HSE06 on r²SCAN geometries predicts that a Zn atom (bonded to 3 O; to 4 O without the defect; 1.97 Å from the defect) at an O vacancy with one H 2.3 Å away (charge -1; as H on metal; the missing O was bonded to 1 In and 3 Zn; the metals nearest to the vacant site are In at 1.9 Å, Zn at 2.0 Å, Zn at 2.2 Å, Zn at 2.2 Å and In at 3.0 Å) in amorphous In-Zn oxide (In:Zn = 1:1) (remark: such values missed their lab check; a learned potential made the glass; it may ionize in a larger cell; metals trap two of the electrons, and in HSE06 such forms are almost never as stable as charge +1) has an electric quadrupole interaction constant C_Q(⁶⁷Zn) of -13.3 MHz.
HSE06 on r²SCAN geometries predicts that a Zn atom (bonded to 5 O; to 4 O without the defect; 3.27 Å from the defect) at an O vacancy with one H 3.2 Å away (charge -1; as H on metal; the missing O was bonded to 1 In, 1 Ga and 2 Zn; the metals nearest to the vacant site are Ga at 1.5 Å, In at 1.9 Å, Zn at 2.2 Å, In at 3.0 Å and In at 3.6 Å) in amorphous In-Ga-Zn-O (In:Ga:Zn = 2:1:2) (remark: such values missed their lab check; a learned potential made the glass; metals trap two of the electrons, and in HSE06 such forms are almost never as stable as charge +1; the sign means little, as η is near 1) has an electric quadrupole interaction constant C_Q(⁶⁷Zn) of 19.0 MHz.
LAK on r²SCAN geometries predicts that a Zn atom (with a share of the trapped electrons; neighbours O at 1.94, 1.96 and 2.13 Å; nearest metal Zn at 2.53 Å; 1.61 Å from the defect) at an O vacancy (charge 0; the missing O was bonded to 1 In and 2 Zn; nearest metals Zn at 1.6 Å, Zn at 1.7 Å, In at 1.8 Å, Zn at 2.8 Å and In at 3.0 Å) in amorphous In-Ga-Zn-O (In:Ga:Zn = 1:1:4) (remark: such values missed their lab check; a learned potential made the glass) has an electric quadrupole interaction constant C_Q(⁶⁷Zn) of 14.7 MHz and a quadrupolar asymmetry parameter ηQ of 0.40.
DFT (r2SCAN) gives a Zn atom (bonded to 4 O at 1.92 to 2.44 Å) in a-InZnO (In:Zn = 1:5) (quenched, defect-free, sample ID 3) (remark: such values missed their lab check; a learned potential made the glass) an electric quadrupole interaction constant C_Q(⁶⁷Zn) of 42.1 MHz and a quadrupolar asymmetry parameter ηQ of 0.20.
HSE06 on r²SCAN geometries predicts that a Zn atom (with a share of the trapped electrons; neighbours O at 1.91 and 1.91 Å; nearest metal Ga at 2.45 Å; 1.52 Å from the defect) at an O vacancy (charge 0; the missing O was bonded to 1 Ga and 3 Zn; nearest metals Zn at 1.5 Å, Ga at 1.6 Å, Zn at 2.0 Å, Zn at 2.7 Å and Zn at 3.5 Å) in amorphous In-Ga-Zn-O (In:Ga:Zn = 1:3:6) (remark: such values missed their lab check; a learned potential made the glass) has an electric quadrupole interaction constant C_Q(⁶⁷Zn) of 51.1 MHz and a quadrupolar asymmetry parameter ηQ of 0.33.
HSE06 on r²SCAN geometries gives a Zn atom (bonded to 4 O at 1.95 to 2.14 Å) in a-InZnO (In:Zn = 1:2) (quenched, defect-free, sample ID 7) (remark: such values missed their lab check; a learned potential made the glass) an electric quadrupole interaction constant C_Q(⁶⁷Zn) of 24.0 MHz.
HSE06 on r²SCAN geometries predicts that a Zn atom (bonded to 4 O; 3.19 Å from the defect) at interstitial H (charge -1; as H on metal; nearest metals In at 1.8 Å, Zn at 2.5 Å, Zn at 2.6 Å, Zn at 2.7 Å and Zn at 3.2 Å) in amorphous In-Zn oxide (In:Zn = 1:3) (remark: such values missed their lab check; a learned potential made the glass; usually not the lowest form at this charge) has an electric quadrupole interaction constant C_Q(⁶⁷Zn) of -25.5 MHz.
DFT (r2SCAN) gives a Zn atom (neighbours O at 1.98 and 2.10 Å; H at 1.56 Å; nearest metal Zn at 2.71 Å; 1.56 Å from the defect) at an O vacancy with one H 2.6 Å away (charge -1; as H on metal; the missing O was bonded to 4 Zn; the metals nearest to the vacant site are Zn at 1.5 Å, Zn at 1.6 Å, Zn at 1.8 Å, Zn at 2.1 Å and Zn at 3.5 Å) in a-GaZnO (Ga:Zn = 1:2) (remark: such values missed their lab check; a learned potential made the glass; metals trap two of the electrons, and in HSE06 such forms are almost never as stable as charge +1; the sign means little, as η is near 1) an electric quadrupole interaction constant C_Q(⁶⁷Zn) of 31.6 MHz and a quadrupolar asymmetry parameter ηQ of 0.97.
DFT (r2SCAN) predicts that a Zn atom (neighbours O at 1.97, 2.01 and 2.01 Å; H at 1.66 Å; nearest metal Zn at 2.85 Å; 1.66 Å from the defect) at an O vacancy holding two H (charge 0; as two H on metals; the missing O was bonded to 4 Zn; nearest metals Zn at 1.9 Å, Zn at 1.9 Å, Zn at 1.9 Å, Zn at 2.2 Å and Ga at 3.5 Å) in amorphous In-Ga-Zn-O (In:Ga:Zn = 5:1:6) (remark: such values missed their lab check; a learned potential made the glass) has an electric quadrupole interaction constant C_Q(⁶⁷Zn) of 33.1 MHz and a quadrupolar asymmetry parameter ηQ of 0.32.
DFT (r2SCAN) gives a Zn atom (bonded to 4 O; 2.51 Å from the defect) at an O vacancy holding two H (charge +2; as one H on metal and a hydroxyl; the missing O was bonded to 2 In and 2 Zn; nearest metals In at 2.1 Å, In at 2.2 Å, Zn at 2.6 Å, Zn at 3.1 Å and Zn at 3.2 Å) in amorphous In-Ga-Zn-O (In:Ga:Zn = 2:1:3) (remark: such values missed their lab check; a learned potential made the glass) an electric quadrupole interaction constant C_Q(⁶⁷Zn) of 23.2 MHz and a quadrupolar asymmetry parameter ηQ of 0.46.
DFT (r2SCAN) predicts that a Zn atom (bonded to 4 O; 3.94 Å from the defect) at an O vacancy (charge +2; the missing O was bonded to 2 Ga and 1 Zn; nearest metals Zn at 2.0 Å, Ga at 2.4 Å, Ga at 3.0 Å, Zn at 3.5 Å and In at 3.6 Å) in amorphous In-Ga-Zn oxide (In:Ga:Zn = 1:4:1) (remark: such values missed their lab check; a learned potential made the glass) has an electric quadrupole interaction constant C_Q(⁶⁷Zn) of -19.4 MHz and a quadrupolar asymmetry parameter ηQ of 0.30.
HSE06 on r²SCAN geometries predicts that a Zn atom (bonded to 5 O at 1.94 to 2.32 Å) in amorphous Ga-Zn oxide (Ga:Zn = 1:5) (defect-free, quenched sample 3) (remark: such values missed their lab check; a learned potential made the glass) has an electric quadrupole interaction constant C_Q(⁶⁷Zn) of -20.9 MHz.
HSE06 on r²SCAN geometries gives a Zn atom (bonded to 5 O; to 4 O without the defect; 2.47 Å from the defect) at an O vacancy (charge +2; the missing O was bonded to 1 Ga and 2 Zn; nearest metals Zn at 2.5 Å, Zn at 2.5 Å, Ga at 2.8 Å, Ga at 3.1 Å and Ga at 3.4 Å) in amorphous Ga-Zn oxide (Ga:Zn = 1:1) (remark: such values missed their lab check; a learned potential made the glass; includes a lasting rearrangement of the glass) an electric quadrupole interaction constant C_Q(⁶⁷Zn) of 34.4 MHz.
DFT (r2SCAN) predicts that a Zn atom (bonded to 4 O at 1.92 to 2.05 Å) in a-GaZnO (Ga:Zn = 2:1) (quenched, defect-free, sample ID 8) (remark: such values missed their lab check; a learned potential made the glass) has an electric quadrupole interaction constant C_Q(⁶⁷Zn) of 24.1 MHz and a quadrupolar asymmetry parameter ηQ of 0.35.
LAK on r²SCAN geometries predicts that a Zn atom (bonded to 4 O; to 5 O without the defect; 3.60 Å from the defect) at an O vacancy with one H 2.3 Å away (charge -1; as H on metal; the missing O was bonded to 3 In and 1 Ga; the metals nearest to the vacant site are In at 1.9 Å, In at 1.9 Å, Ga at 2.1 Å, In at 2.6 Å and Ga at 3.6 Å) in amorphous InGaZnO4 (remark: such values missed their lab check; a learned potential made the glass; it may ionize in a larger cell; metals trap two of the electrons, and in HSE06 such forms are almost never as stable as charge +1) has an electric quadrupole interaction constant C_Q(⁶⁷Zn) of 31.0 MHz.
HSE06 on r²SCAN geometries gives a Zn atom (bonded to 5 O at 1.96 to 2.32 Å) in amorphous In-Zn oxide (In:Zn = 2:1) (defect-free, quenched sample 5) (remark: such values missed their lab check; a learned potential made the glass) an electric quadrupole interaction constant C_Q(⁶⁷Zn) of 24.3 MHz.
LAK on r²SCAN geometries gives a Zn atom (bonded to 4 O; 2.81 Å from the defect) at an O vacancy (charge +2; the missing O was bonded to 2 In and 2 Zn; nearest metals In at 2.1 Å, Zn at 2.4 Å, In at 2.6 Å, Zn at 2.8 Å and Zn at 2.8 Å) in amorphous In-Ga-Zn-O (In:Ga:Zn = 5:1:3) (remark: such values missed their lab check; a learned potential made the glass; includes a lasting rearrangement of the glass) an electric quadrupole interaction constant C_Q(⁶⁷Zn) of 15.9 MHz.
HSE06 on r²SCAN geometries gives a Zn atom (bonded to 6 O at 1.93 to 2.41 Å) in a-GaZnO (Ga:Zn = 5:1) (quenched, defect-free, sample ID 3) (remark: such values missed their lab check; a learned potential made the glass) an electric quadrupole interaction constant C_Q(⁶⁷Zn) of -22.9 MHz.
HSE06 on r²SCAN geometries gives a Zn atom (bonded to 4 O at 1.91 to 2.12 Å) in amorphous In-Ga-Zn-O (In:Ga:Zn = 1:3:2) (quenched, defect-free, sample ID 6) (remark: such values missed their lab check; a learned potential made the glass) an electric quadrupole interaction constant C_Q(⁶⁷Zn) of 23.2 MHz.
DFT (r2SCAN) predicts that a Zn atom (bonded to 5 O; to 4 O without the defect; 2.27 Å from the defect) at interstitial H (charge +1; as a hydroxyl; nearest metals Zn at 2.3 Å, Ga at 2.4 Å, In at 2.6 Å, Ga at 3.0 Å and In at 3.0 Å) in amorphous In-Ga-Zn-O (In:Ga:Zn = 3:2:1) (remark: such values missed their lab check; a learned potential made the glass) has an electric quadrupole interaction constant C_Q(⁶⁷Zn) of -11.7 MHz and a quadrupolar asymmetry parameter ηQ of 0.31.
DFT (r2SCAN) gives a Zn atom (bonded to 5 O; to 4 O without the defect; 2.34 Å from the defect) at interstitial H (charge -1; as a hydroxyl; nearest metals Zn at 2.3 Å, Zn at 2.4 Å, In at 2.6 Å, Ga at 2.6 Å and Ga at 2.7 Å) in amorphous In-Ga-Zn-O (In:Ga:Zn = 2:3:1) (remark: such values missed their lab check; a learned potential made the glass; metals trap two of the electrons, and in HSE06 such forms are almost never as stable as charge +1; includes a lasting rearrangement of the glass) an electric quadrupole interaction constant C_Q(⁶⁷Zn) of -8.7 MHz and a quadrupolar asymmetry parameter ηQ of 0.46.
HSE06 on r²SCAN geometries predicts that a Zn atom (bonded to 4 O; 3.88 Å from the defect) at an O vacancy (charge 0; the missing O was bonded to 2 Ga and 2 Zn; nearest metals Ga at 1.3 Å, Zn at 1.8 Å, Zn at 2.0 Å, Ga at 2.4 Å and Ga at 3.2 Å) in amorphous In-Ga-Zn-O (In:Ga:Zn = 1:2:1) (remark: such values missed their lab check; a learned potential made the glass; includes a lasting rearrangement of the glass) has an electric quadrupole interaction constant C_Q(⁶⁷Zn) of 38.4 MHz.
HSE06 on r²SCAN geometries gives a Zn atom (bonded to 5 O at 1.95 to 2.22 Å) in amorphous In-Ga-Zn-O (In:Ga:Zn = 3:1:1) (quenched, defect-free, sample ID 7) (remark: such values missed their lab check; a learned potential made the glass; the sign means little, as η is near 1) an electric quadrupole interaction constant C_Q(⁶⁷Zn) of -17.5 MHz.